TiSi2-type RuAl$_{2}$, Ag on the Al site, substituted fraction x = 1/16 by DFT-r2SCAN → calculated energy gap between occupied and unoccupied states 0.000 eV
NaCl-type RbBr, S on the Br site, substituted fraction x = 1/16 by vdW-DF-cx (remark: doubtful: the run may have ended in a false, metastable or unconverged electronic or spin state) → calculated energy gap between occupied and unoccupied states 0.000 eV